{"formula": "Y3KTe4(0001) surface", "sg": "R-3m", "xc": "r²SCAN+rVV10", "workfunction [eV]": 1.74}
{"formula": "Al6Co", "sg": "Cmcm", "xc": "r2SCAN meta-GGA", "formation energy of the most stable exchange antisite pair [eV]": 0.86}
{"formula": "Mn5BiPb4Te10", "sg": "C2/m", "case": "interstitial H atom", "xc": "r²SCAN+rVV10", "binding energy for single-H insertion [eV]": -0.45, "volume occupied by a single inserted H atom [Å³]": 11.6, "change in total magnetic moment of the cell on adding one H atom [Bohr magnetons]": 0.47}
{"formula": "InAl3N4", "sg": "Pmn21", "xc": "HSE06 hybrid DFT", "theoretical energy gap [eV]": 3.93}
{"formula": "InBO2", "sg": "R-3", "xc": "r2SCAN meta-GGA", "cell volume per atom [A^3/atom]": 14.0}
{"formula": "LaRuIrSi2", "sg": "I-4m2", "case": "(001) surface", "xc": "DFT (PBEsol)", "surface energy γ [J m⁻²]": 1.51}
{"formula": "GaIr2Ta2Sb", "sg": "I-42d", "xc": "r²SCAN+rVV10", "enthalpy of formation [eV/atom]": -0.63}
{"formula": "Ag14Cu3Ba2(10-11) surface", "sg": "R-3m", "xc": "RPBE", "remark": "on (10−11), C next to Cu, O to Ag and Ba", "dissociative adsorption barrier of gas-phase CO2 (RPBE) [eV]": 0.85, "dissociation barrier of adsorbed CO2 (RPBE) [eV]": 1.07, "ETS for CO2 dissociation in RPBE [eV]": 0.85, "final-state energy EFS for CO2 dissociation (adjacent fragments, RPBE) [eV]": 0.77}
{"formula": "Ir7Ta", "sg": "P-3m1", "case": "non-spin-polarized", "xc": "r2SCAN meta-GGA", "enthalpy of formation [eV/atom]": -0.34}
{"formula": "NiMgP2O7", "sg": "C2", "xc": "r²SCAN+U", "largest local moment [Bohr magnetons]": 1.74, "saturation magnetization [T]": 0.00, "energy by which FM order is favored over the best competing order [meV per magnetic atom]": -2}
{"formula": "Nb4Ti2N3Cl5F(001) surface", "sg": "Pc", "xc": "r²SCAN+D4", "surface energy γ [J m⁻²]": 0.10}
{"formula": "Ni2Sn", "sg": "P63/mmc", "xc": "r2SCAN meta-GGA", "enthalpy of formation [eV/atom]": -0.10}
{"formula": "ZrTiTe2", "sg": "P-6m2", "xc": "r²SCAN+rVV10", "magnetic moment [Bohr magnetons per atom]": 0.00}
{"formula": "Ir5Co19", "sg": "P-3m1", "xc": "r2SCAN meta-GGA", "cell volume per atom [A^3/atom]": 11.9}
{"formula": "BiMg3Al5Te9", "sg": "P1", "xc": "r²SCAN+rVV10", "theoretical energy gap [eV]": 1.70}
{"formula": "Pt2Co", "sg": "P6_3mc", "xc": "r2SCAN meta-GGA", "density ρ [g/cm³]": 17.52, "E_hull (compound itself excluded from the hull) [meV per atom]": 49, "E_coh per atom [eV/atom]": 5.47, "DOS at EF [per eV per atom]": 0.82}
{"formula": "CaBi2O7B2", "sg": "Pnma", "case": "Si at the B position", "xc": "the study of a defect in HSE06 (with r²SCAN+rVV10's lattice and size correction)", "defect acceptor ionization energy EA − EV calculated with HSE06 [eV]": 3.42, "deepest defect level from the nearest band edge (HSE06) [eV]": 1.03, "dopant donor level below the CBM (HSE06) [eV]": 1.03}
{"formula": "La4O5Te", "sg": "I-4", "xc": "HSE06 hybrid DFT", "theoretical smallest valence-to-conduction band separation at the same k-point [eV]": 3.07, "theoretical band gap with SOC [eV]": 2.75}
{"formula": "BaCePd2", "sg": "Pmmn", "xc": "r2SCAN meta-GGA", "remark": "the magnetic order is undecided", "largest local moment [Bohr magnetons]": 1.02, "saturation magnetization [T]": 0.13, "absolute spin polarisation at the Fermi level [%]": 20, "energy by which FM order is favored over the best competing order [meV per magnetic atom]": 0.0}
{"formula": "CrGd6O12", "sg": "R-3", "xc": "r2SCAN meta-GGA", "density ρ [g/cm³]": 7.58, "E_hull (compound itself excluded from the hull) [meV per atom]": 101, "E_coh per atom [eV/atom]": 6.51}
{"formula": "tetragonal lanthanum orthovanadate", "xc": "PBE0", "enthalpy of formation [eV/atom]": -3.19}
{"formula": "SrCe2O4", "sg": "R-3m", "xc": "r2SCAN meta-GGA", "density ρ [g/cm³]": 6.29, "E_hull (compound itself excluded from the hull) [meV per atom]": 29, "E_coh per atom [eV/atom]": 6.45}
{"formula": "In2Mg29Te32(110) surface", "sg": "P-42m", "xc": "r²SCAN+rVV10", "remark": "may be polar", "surface energy γ [J m⁻²]": 0.51}
{"formula": "Zn2OSe(101) surface", "sg": "I-42d", "xc": "r2SCAN meta-GGA", "surface energy γ [J m⁻²]": 0.65}
{"formula": "Na2SrO4", "sg": "I-42d", "xc": "r2SCAN meta-GGA", "theoretical energy gap [eV]": 2.80}
{"formula": "Al2MgTe4", "sg": "I-4", "xc": "r²SCAN+rVV10", "G-modulus [GPa]": 17, "modulus of elasticity [GPa]": 44}
{"formula": "ZnNiAs(211) surface", "sg": "P4/nmm", "case": "non-spin-polarized", "xc": "r2SCAN meta-GGA", "surface energy γ [J m⁻²]": 0.95}
{"formula": "YAlAs2", "sg": "I-42d", "xc": "HSE06+D3", "magnetic moment [Bohr magnetons per atom]": 0.00}
{"formula": "HoNiGe3", "sg": "Cmmm", "xc": "r2SCAN meta-GGA", "remark": "4f moments left out", "magnetic moment [Bohr magnetons per atom]": 0.00}
{"formula": "GaCoNb4", "sg": "P4/mcc", "xc": "r2SCAN meta-GGA", "bulk modulus B0 [GPa]": 187}
{"formula": "ThCeO4", "sg": "P-3m1", "xc": "r²SCAN+rVV10", "theoretical smallest valence-to-conduction band separation at the same k-point [eV]": 1.52}
{"formula": "Zn4Mg5O9", "sg": "C2/m", "xc": "r2SCAN meta-GGA", "cell volume per atom [A^3/atom]": 9.5}